Crystal  Symmetry  Theory  N(E_F) including spin-orbit coupling [per eV per atom]
Pd3Cu5Au3  Cm  r2SCAN  0.29